Calculated properties

1. 3C-GaP, substitutional Cu impurity at the Ga site, in the q = -2 charge state: DFT (r2SCAN) distance from Cu to P (the 4 nearest P) 2.27 Å, stretching force constant between Cu and P (the 4 nearest P) 4.3 eV/Å²